Formula, Case, Theory, Remark, Result
atomistic model 2 of SiO2 on the basal planes of 4H-SiC, "C atom (bonded to 3 Si at 1.99 to 2.00 Å; 0.0 Å from the defect's centre; 0.4 Å into the amorphous SiO2 from the interface at the Si face (0001) of 4H-SiC) at a C dangling bond (backed by three Si, a C adatom over a second-layer C) (charge 0; spin moment 1 μB; 0.4 Å into the amorphous SiO2 from the interface at the Si face (0001) of 4H-SiC) in a stack", r²SCAN ΔSCF on HSE06 geometries, atoms' shifts narrowly missed their lab check; one small model of the interface; the mean of any spin-split line; includes this model's interface dipole, core-level C 1s binding-energy shift (relative to the mean line inside the 4H-SiC without the defect) 0.47 eV
bare Mo(110) slab, "C atom (bonded to 3 H and C) of intact adsorbed SiMe3(OEt), surface coverage 0.89 nm⁻²", PBEsol ΔSCF on r²SCAN+rVV10 geometries, not checked against measurements, "core-level C 1s binding-energy shift (relative to C bonded to 3 H and C in gaseous SiMe3(OEt), after adding the adsorbate-free surface's work function) -0.70 eV"
bare RuAl(110), "C atom (in C2H6Si; bonded to 3 H and Si; one of 2 alike) of reacted SiHMe3 (split into C2H6Si (on Ru), H (on Ru) and CH3 (on Ru)), coverage 1.00 per nm²", RPBE ΔSCF on r²SCAN+rVV10 geometries, not checked against measurements; other products may be lower, "core-level C 1s binding-energy shift (relative to C bonded to 3 H and Si in gaseous SiHMe3, after adding the adsorbate-free surface's work function) -1.76 eV"
"dehydrated amorphous SiO2 with strained, exposed Si sites and 1.4 free OH/nm²", "C atom (bonded to 2 H and 2 C) of intact adsorbed EtCOOH, surface coverage 0.69 nm⁻²", HSE06 ΔSCF on r²SCAN+rVV10 geometries, "not checked against measurements; one small patch, and a learned potential made the glass; the surface is metastable, as it has a lower form; at best metastable, as a reacted form is lower", core-level C 1s binding-energy shift (relative to C bonded to 2 H and 2 C in gaseous EtCOOH) 0.65 eV